First-principles data

According to harmonic transition-state theory on optB88-vdW//rev-vdW-DF2, SiCl4* → SiCl3* + Cl* on Rh(111) (remark: the same calculation in rev-vdW-DF2 missed its lab check on barriers; the saddle is mainly another motion than the bond's breaking) has a log10 of the forward rate constant in s⁻¹ (200 °C) of 8.3, a log10 of the forward rate constant in s⁻¹ (300 °C) of 9.0, a log10 of the forward rate constant in s⁻¹ (400 °C) of 9.4, a log10 of the backward rate constant in s⁻¹ (300 °C, per site at unit coverages) of -5.3 and a log10 of the reaction probability per collision from the gas (300 °C) of -1.3.

At the harmonic transition-state theory on rev-vdW-DF2 level, the elementary step Mo(NH2)I3* → MoI3* + NH2* on the Mo/N termination of β-Mo2N(001) (remark: this method missed its lab check on barriers; the program warned about an electronic state; close to its periodic image, so may depend on the cell's size; further bonds break past the saddle) shows a log10 of the forward rate constant in s⁻¹ (200 °C) of 0.5, a log10 of the forward rate constant in s⁻¹ (300 °C) of 2.7 and a log10 of the forward rate constant in s⁻¹ (400 °C) of 4.3.

At the harmonic transition-state theory on rev-vdW-DF2 level, the reaction Cu(dmap)2* → Cu(CH3N(CH3)CH2C(CH3)O)(dmap)* + H* on Al-terminated θ-CuAl2(001) precovered with 15.9 Al per nm² (1.83 nm² cell, dmap: 1-dimethylamino-2-propoxide) (remark: this method missed its lab check on clean surfaces' barriers; an adsorbed state may be short-lived; may be too fast, as any rise to the separated fragments isn't counted) shows a log10 of the forward rate constant in s⁻¹ (200 °C) of -1.1, a log10 of the forward rate constant in s⁻¹ (300 °C) of 1.4 and a log10 of the forward rate constant in s⁻¹ (400 °C) of 3.1.

At the harmonic transition-state theory on RPBE//rev-vdW-DF2 level, SiH3OC(CH3)(CHC(CH3)(O))* → SiH3* + acac* on Ir(111) (acac: acetylacetonate) (remark: a lower, chelated state may have been missed; the path may rise further; the barrier may be far too high, as the path may not begin at the reactant's lowest pose; it probably has a faster way to split; only an estimate, as no saddle converged; further bonds break past the saddle; the reactant is unbound in this method, so this means little) shows a log10 of the forward rate constant in s⁻¹ (200 °C) of 13.0, a log10 of the forward rate constant in s⁻¹ (300 °C) of 13.1 and a log10 of the forward rate constant in s⁻¹ (400 °C) of 13.1.